Calculated properties

- Sc2In3GaN6 (space group C2/m): PBEsol (remark: doubtful) mean electron mass 0.22 electron masses
- Ba2ZnGa4Ge3 (space group P-4m2), neutral Zn-on-Ge antisite (4-fold site), 30-atom cell: r2SCAN mean outward shift of the defect site's first shell of neighbours -0.037 Å, largest shift of a host atom 0.082 Å
- PtTeSe4 (space group P-1), atomically thin sheet, thickness of 3 layers: TM ionization potential 5.10 eV
- CaMg3 (space group P63/mmc): MS-PBEl density of states within about 0.2 eV of the Fermi level 0.570 states/eV per atom
- RuRhNi2 (space group I-4m2): mTASK density of states within about 0.2 eV of the Fermi level 0.951 states/eV per atom, mean Fermi velocity 3.770 10⁵ m/s
- Ti3C2N (space group Immm), (010) facet, d_slab = 4.3 Å: PBEsol surface energy 1.91 J/m²
- SrPt2CuSi2 (space group P-3m1): MACE-MPA-0 (machine-learned potential) volume 18.5 Å³ per atom
- Mg2Ag3In (space group P-3m1), (10-10) facet, d_slab = 4.1 Å: r2SCAN density of states within about 0.2 eV of the Fermi level 0.357 states/eV per atom
- Pt5CuP (space group P4/mmm), point defect Cu_Pt^{×} (11-fold site), calculated in a cell of 28 atoms: HSE06 density of states within about 0.4 eV of the Fermi level 0.509 states/eV per atom
- BaBiS2F (space group P4/nmm), (100) surface, 8.4 Å film: HISS+SOC electron affinity 4.03 eV
- Co4PtNiAl2 (space group C2/m), point defect V_Co^{×} (next to 4 Al, 4 Co, 3 Ni and 1 Pt), calculated in a cell of 32 atoms: LDA density of states within about 0.4 eV of the Fermi level 1.208 states/eV per atom, spin polarisation near the Fermi level -41.90 %, net spin moment of the cell 18.94 μB, largest spin moment on one atom 1.266 μB
- Au2Ag3, thin film exposing the (0001) face, ~12 Å thick ({111} of the parent cubic lattice): LDA+SOC work function 5.01 eV